First-principles data

zinc-blende SiGe in F-43m, B on Si's site next to a vacancy of Ge, an ordered alloy | DFT (r2SCAN) (remark: B_Si–v_Ge(-1) can rearrange into a lower defect; B_Si(-1) can rearrange into a lower defect; v_Ge(0) can rearrange into a lower defect) | pairing energy (B_Si′ + Vac_Ge^{×} → (B_Si–Vac_Ge)′, energy cost of separating the pair) 0.15 eV
InGaZnO4 in P2/m, N on O's site next to a vacancy of O, an ordered alloy | hybrid DFT (HSE06) (remark: the host may rearrange around N_O–v_O(+7); N_O–v_O(+7) may not be converged; N_O(+5) may not be converged) | pairing energy (p-type limit, E_F = E_v, energy cost of separating the pair) -1.73 eV
Si, S_Si–S_Si pair | hybrid DFT (HSE06) | pairing energy (S_Si^{•} + S_Si^{•} → (S_Si–S_Si)^{••}, energy cost of separating the pair) 2.35 eV | pairing energy (S_Si^{×} + S_Si^{•} → (S_Si–S_Si)^{•}, energy cost of separating the pair) 2.48 eV | pairing energy (S_Si^{×} + S_Si^{×} → (S_Si–S_Si)^{×}, energy cost of separating the pair) 2.36 eV
α-quartz SiO2 in P3221, Al on Si's site next to B on Si's site | PBE0 | pairing energy (Al_Si′ + B_Si^{×} → (Al_Si–B_Si)′, energy cost of separating the pair) 0.61 eV | pairing energy (Al_Si′ + B_Si′ → (Al_Si–B_Si)′′, energy cost of separating the pair) -1.12 eV